* BaHBr2 (space group P2/m): PBEsol static permittivity 9
* InAgSe2 (space group P3m1): LDA (remark: doubtful) mean Fermi velocity 2.371 10⁵ m/s
* PdPtLa2P2 (space group P-6m2): SevenNet-l3i5 (machine-learned potential) lowest optical phonon at the zone centre (negative if imaginary) 62.39 cm⁻¹
* SnSi2 (space group Imma), at 2 GPa: optB86b-vdW density of states within about 0.2 eV of the Fermi level 0.119 states/eV per atom
* Ta2Ti2CN (space group P3m1): PBEsol+DMFT largest lasting moment of a d shell in the paramagnet 0.155 μB, largest instantaneous moment of a d shell 1.561 μB, mass enhancement of the quasiparticles 1.144
* CaSiN2 (space group I-42d): PBEsol (remark: without LO-TO splitting) top optical phonon 898 cm⁻¹
* TlGeI3 (space group R-3): PET-OMat-S (machine-learned potential) energy of formation -0.6 eV per atom
* Zn7HgS6Se2 (space group P3m1): PBEsol elastic Debye temperature 292.6 K
* Cs2GeP2 (space group Ibam), -3.6% biaxial strain parallel to (100): PET-MAD-S 1.6 (machine-learned potential) (remark: without LO-TO splitting) top optical phonon 370 cm⁻¹
* SnIn2MgAs4 (space group I-42m), at 2 GPa: HSE06 calculated smallest direct gap 1.032 eV
* V2HfSrO8 (space group P-3m1): r2SCAN (remark: doubtful) hole mass (harmonic mean over directions) 2.124 m_e
* Zr2Si (space group P63/mmc): LDA energy of formation -0.7 eV per atom [experiment: Zr2Si (I4/mcm): formation enthalpy = -210 kJ/mol (298 K)]